Calculated properties

Formula; Space group; System; Functional; Remark; Result
bare monoclinic HfO2(-111); -; reaction Hf* + 2 BF3(g) → [2 B in Hf's place, with 2 F adsorbed]* + HfF4(g) at a top Hf atom (originally bonded to 6 O), 1.31 nm² cell; HSE06-D3(BJ)//r2SCAN+rVV10; not checked against measurements; reaction energy for the conversion step -1.73 eV
low-density a-InGaZnO4 (ρ = 4.75 g/cm³); -; "O atom (bonded to 2 In and 1 Ga; to 1 In, 1 Ga and 1 Zn without the defect; 2.96 Å from the defect) at interstitial H (charge -1; as H on metal; nearest metals Ga at 1.5 Å and In at 3.3 Å)"; r²SCAN; "such values missed their lab check; a learned potential made the glass; usually not the lowest form at this charge"; "C_Q(¹⁷O) 3.64 MHz; EFG tensor asymmetry 0.83"
*SiH2CH3 → *SiHCH3 + *H over Mo(110); -; -; harmonic transition-state theory on r2SCAN+rVV10//rev-vdW-DF2; the same calculation in rev-vdW-DF2 missed its lab check on barriers; "log10 of the rate constant of the forward reaction in s⁻¹ at 200 °C 13.0; log10 of the rate constant of the forward reaction in s⁻¹ at 300 °C 13.1; log10 of the rate constant of the forward reaction in s⁻¹ at 400 °C 13.1; log₁₀(k_−1/s⁻¹), reverse step, per site with θ = 1 for each reacting adsorbate, T = 300 °C 9.0"
reaction (EtCp)* → cyclo[C(CHCH3)CHCHCHCH]* + H* on Ni-terminated δ-Ni2Si(100) (axes b < a < c); -; -; rev-vdW-DF2; this method missed its lab check; transition-state energy relative to the adsorbed reactant 0.55 eV
electron-induced loss of a singly charged oxygen cation from gas-phase SO2H2 leaving neutral S(O)H2 and 2 free electrons; -; -; B2GP-PLYP-D3(BJ)//ωB97X-D3(BJ); not checked against measurements; 0 K thermochemical limit for the reaction 17.94 eV
bare TiSi2 (001) substrate (C54 phase); -; "surface Ti atom (bonded to 7 Si, and to N and Ta of the adsorbate; 0.1 Å above the adsorbate-free surface's top heavy atom) beside reacted Ta(NtBu)(NEt2)3 (split into C12H29N3Ta (on Si and Ti) and C4H10N (on Si and Ti)), coverage 0.64 per nm²"; r2SCAN ΔSCF on r2SCAN+rVV10 geometries; "its lab check passed, but had no case like this; the thin slab distorts; the surface is metastable, as it has a lower form; its calibration, in a metal, may not carry over; other products may be lower"; Ti 2p3/2 core-level binding energy relative to EF (calibrated against one experimental peak) 453.91 eV
the aqueous cleavage of the In-O bond of InF2(H2O)-OIn(OH)2(H2O) (a cluster model of In2O3) by OH⁻; -; 3 further explicit waters, etchant at 1 mol/L, hydrolysis; r2SCAN-D4/SMD//B3LYP-D4; "this method missed its lab check; the metal has fewer neighbors than in many solids, so may react far more easily than its film; the metal may hold too few waters; ωB97M-V's barriers on metals are below measured ones; forms with a further bridge, which can be much lower, were left out"; "Gibbs energy of activation at 25 °C taken as the largest increase from the reactants or any preceding minimum 39.4 kJ mol⁻¹; log10 of the reaction rate per bond in 1/s from the Eyring equation at 25 °C with 1 M etchant 5.9"
Mo atom occupying an Nb site in amorphous Ni60Nb40; -; mean over sites; r²SCAN; "this method missed its lab check; a learned potential made the glass; some hops differ from the host atom's; only 2 sites gave a value; sites were chosen for an easy hop of the host's atom"; vacancy-assisted diffusion activation energy measured from the Nb self-diffusion value (difference of migration barriers, less the binding to the vacancy) 0.55 eV
theta-TaN; P-6m2; Ru on Ta's site; RPBE; not checked against measurements; "lowest principal elastic dipole moment (positive sign: defect expands the lattice) -6.4 eV; middle principal value of the elastic dipole tensor Pij (positive = expands the crystal) -1.7 eV; largest principal value of the elastic dipole tensor (positive for lattice expansion) 5.6 eV"
adsorbed BH2 on Ru(0001) with preadsorbed Cl at 5.9 atoms/nm²; -; 1.02 nm² cell; rev-vdW-DF2; this method missed its lab check on clean surfaces; "energy of formation from BH3(g) and H2(g) -2.05 eV; shift in adsorption energy vs. the clean surface (positive if weaker) 0.25 eV"
WOCl4 on an otherwise clean Co(0001) surface; -; coverage 1.19 per nm², reacted: split into WOCl3 (on Co) and Cl (on Co), 1 W-Cl bond opened; vdW-DF2; "the same calculation in r2SCAN+rVV10 missed its lab check; other products may be lower"; E_ads for reactive adsorption from the gas phase (negative if exothermic) -2.17 eV
H-covered Ge(001)-2×1, with its top layer of Si; -; "band of the wag of SiH2 bonded to two Ge (2 modes per cell) at the reacting site before the step H* + H* → H2(g) (with both atoms from the first of two neighbouring top atoms that aren't dimerised (SiH-H and SiH-H); each site atom also has an outer H), 2.6 nm² cell"; PBEsol; -; intensity-weighted ⟨ν̃_harm⟩ 619 1/cm
am-SiO2 with a surface OH concentration of 4.1 per nm²; -; "C atom (in C4H11O2Si; bonded to 3 H and C) of the adsorbed product of the step O-Si(nPr)(OMe)2* + H2O → O-Si(nPr)(OH)(OMe)* + MeOH (earlier: Si(nPr)(OMe)3 binds at O-H and loses OMe as MeOH), coverage 0.69 per nm²"; HSE06 ΔSCF on r2SCAN+rVV10 geometries; "its lab check passed, but had no case like this; one small patch, and a learned potential made the glass; the surface is metastable, as it has a lower form; the product may have lower forms"; carbon 1s ionisation energy referred to the adsorbate-free surface's vacuum level after calibration against a single measured line 289.80 eV
wurtzite AlN with 12.5% Be and 12.5% Zr on the cation sublattice; -; stress-free, one quasi-random Al36Be6Zr6N48 cell, single domain; LDA; "the same calculation in r2SCAN+rVV10 missed its lab check; linear only in small strains; functionals disagree widely"; "piezoelectric coefficient d33 14.2 pm/V; effective d33,f of a film clamped by its substrate, along c 9.00 pm/V"
tetragonal (P4mm) KNbO3(001) sandwiched between IrO2-terminated SrIrO3(001) electrodes under short-circuit conditions; -; 17 cation planes thick, ending in KO, cubic perovskite SrIrO3 strained to fit the film, abrupt single-domain model; PBEsol on r2SCAN+rVV10 geometries; "not checked against measurements; sensitive to spin; a band edge may be pinned at the Fermi level"; out-of-plane E-field in the film (negative if depolarizing) -2.6 MV/cm
AlN; No. 186; nitrogen recoil atom, wurtzite structure, bonded to 4 Al, 192-atom cell at 0 K, kicked along [0.19 0.81 -1 0.17], 14° from pointing at a bonded neighbour, on a line that passes 0.4 Å from the Al atom 1.8 Å ahead, one trajectory after a recoil of 61.6 eV; r2SCAN molecular dynamics; -; excess potential energy over the defect-free crystal at t = 292.14 fs 23.46 eV